Calculated properties

Crystal	System	Functional	Shortest bond from adsorbate Ta to surface Cu [Å]
Ta(NtBu)(NMe2)3 adsorbed on bare Cu(111)	undissociated, 0.67 molecules/nm²	vdW-DF2	3.07